Calculated properties

r²SCAN, of the electrons alone, at long wavelengths gives Ca2ZnP2 [Pmmn, #59] an index of refraction (n) of 2.963 and a birefringence Δn of 0.190.

anisotropic Eliashberg theory in PBEsol gives Na2CuAu3 [R-3m, #166] a superconducting critical temperature T_c (anisotropic Migdal–Eliashberg) of 0.0 K.

DFT (r2SCAN) gives ScTc [Pmma, #51] a net magnetic moment μ of 0.0 μB/atom.

hybrid DFT (HSE06) gives Rb2CuTaSe4 [Fddd] a computed band gap of 2.4 eV.

DFT (r2SCAN) predicts that Ni2AlSi [Fm-3m, #225] has a computed band gap of 0.0 eV.

DFT (r2SCAN) predicts that SrTl3 [Pm-3m, #221] has an average volume per atom of 30 A^3/atom.

r²SCAN+rVV10 predicts that SrSnSe2 [P21/m] has a ρ of 5.18 g/cm^3, an energy above the lowest-energy combination of other phases of 41 meV atom⁻¹ and a cohesive energy (E_coh) of 4.10 eV per atom.

hybrid DFT (HSE06) gives Sr3SnSe2S2 [Fmm2, #42] a net magnetic moment μ of 0.0 μB/atom.

DFT (r2SCAN) predicts that Li7BiO6 [R3, #146] has a largest principal effective mass of holes of 8.01 m_0, a separation ΔE between the top valence band and the next lower band at the hole band edge of 0.18 eV, a minimum interband spacing to the next-higher band over near-edge electron states of 4.46 eV, a minimum splitting between the top two valence bands near the VBM of 0.00 eV, an energy separation between the CBM and the opposite-spin conduction band edge of 0.00 eV and an absolute VBM offset between spin channels of 0.00 eV.

DFT (r2SCAN) predicts that BiNi3Se6 [R-3] has a maximum local moment m_max of 0.93 Bohr magnetons, a magnetization of 0.00 T, an absolute value of the spin polarization at E_F of 0.0 % and a ferromagnetic stabilization energy relative to the lowest competing magnetic order of -5 meV per magnetic atom.

DFT (r2SCAN) gives CsHf(OH)5 [P-1] a net magnetic moment μ of 0.0 μB/atom.

Experimentally, Ba(N3)2 (P21/m) has a density of 3.22 g/cm³. DFT (r2SCAN) gives barium azide [P2_1/m, #11] a ρ of 3.23 g/cm^3, an energy above the lowest-energy combination of other phases of 61 meV atom⁻¹ and a cohesive energy (E_coh) of 4.63 eV per atom.

hybrid DFT (HSE06) gives half-Heusler ScPtSb [F-43m] a net magnetic moment μ of 0.0 μB/atom.

DFT-LDA predicts that NbTe [Fm-3m] has a ρ of 8.41 g/cm^3 and a total density of states (TDOS) at E_F of 1.63 per eV per atom.

TASK gives calcium thiocyanate [P2_1/c, #14] a computed difference between the minimum direct gap and the fundamental gap with the TASK functional of 0.11 eV.

DFT (r2SCAN) predicts that K2Pd3Te4 [Fddd, #70] has a ρ of 5.51 g/cm^3, an energy above the lowest-energy combination of other phases of -8 meV atom⁻¹ and a cohesive energy (E_coh) of 3.27 eV per atom.

r²SCAN+U predicts that elpasolite-type K2LiFeF6 [Fm-3m, #225] has an average volume per atom of 13 A^3/atom.

Boltzmann equation in PET-MAD, on a structure that the potential relaxed and DFT didn't gives La4O4TeS [P4/mmm, #123] (temperature: 300) a Tr(κ_L)/3 at room temperature (BTE, ML interatomic potential) of 5.70 W/m-K, a lattice contribution to the thermal conductivity at room temperature, maximum over all directions (Boltzmann transport, machine-learnt potential) of 7.62 W/m-K, a smallest principal value of the MLIP-based BTE lattice thermal conductivity tensor at room temperature of 1.86 W/m-K, a max/min LTC anisotropy at room temperature (MLIP-BTE) of 4.08, a Tr(κ_L)/3 of the isotope-pure crystal at room temperature from the phonon Boltzmann equation with an ML interatomic potential of 5.75 W/m-K and a MLIP-BTE average phonon linewidth normalized by frequency at room temperature of 2.2 %.

r²SCAN, of the electrons alone predicts that Na2PdTe2 [Cmc21] has an index of refraction (n) of 3.001 and a birefringence Δn of 1.319.

r²SCAN, for the best-conducting or the mean polarisation predicts that Ba8Ge [Fm-3m] (remark: above a zero of ε1 at 1.05 eV that is too damped to count) has an energy of the first plasmon for the polarisation of highest conductivity or averaged over polarisations of 3.69 eV.

r²SCAN, Reuss's bound at 300 K predicts that K4Mg4H3F9 [Pm-3n, #223] has a Reuss bulk modulus K_R at room temperature (r2SCAN) of 60.1 GPa.

r²SCAN+rVV10 predicts that PdTe3Se2 [P-3m1] has a width of the photon-energy interval showing hyperbolic behaviour of 0.00 eV, a chroma C* of 1, a lightness index L* of 87, an a* (redness/greenness) of 0.00, a b* value of 1 and a smallest principal value of ħω_p of 1.35 eV.

r²SCAN+rVV10 gives TiTaO4I [Pmm2, #25] a minimum optical vibrational frequency of -212 1/cm and a maximum phonon frequency ω_max at Γ (with NAC) of 875 1/cm.

optB86b-vdW predicts that YBiTe [P4/nmm] has a computed band gap of 0.0 eV.